Q: What does PBEsol give for hexagonal MoAl [P63/mmc] (remark: without LO-TO splitting)?
A: The top optical phonon is 376 cm-1.

Task: estimate the rev-vdW-DF2 result for monoclinic AgAu2TeSe3I [Cm] (remark: doubtful: it relaxed to a cell whose proportions differ from the given one's by over 8%; without LO-TO splitting).
Answer: top optical phonon 203 cm-1

Q: What does r2SCAN give for hexagonal La2GaAl2Ge [P-6m2] (remark: without LO-TO splitting)?
A: The top optical phonon is 347 cm-1.

Q: What does r2SCAN give for antiperovskite Sr3SnO [Pm-3m] (remark: without LO-TO splitting)?
A: The top optical phonon is 251 cm-1.